Computed values

PBE gives MgZnSSe in P3m1 (-2% biaxial strain in the (0001) plane) a directionally averaged hole effective mass (harmonic mean) of 0.433 m_e, an elastic strain energy of 6.606 meV per atom and a half-trace of the in-plane stress tensor (compression negative) of -2.242 GPa.
PBEsol predicts that ordered Hf0.5Ti0.5O2 in I-4m2 (shear strain of +1.5% between the [110] and [001] directions) (remark: doubtful) has a directionally averaged hole effective mass (harmonic mean) of 2.542 m_e.
PBE+SOC gives a 2D sheet of TiZrPtS6 (biaxially strained in plane by +1.5%) a directionally averaged hole effective mass (harmonic mean) of 0.519 m_e.
LDA gives TaScBa2O6 in Pmm2 (remark: doubtful) a directionally averaged hole effective mass (harmonic mean) of 1.589 m_e.